Formula	Method	Remark	Electron barrier [eV]	Hole barrier [eV]
AlN(000-1)/PtAl2 interface	r2SCAN with HSE06 band edges	this method failed its lab check	2.39	3.22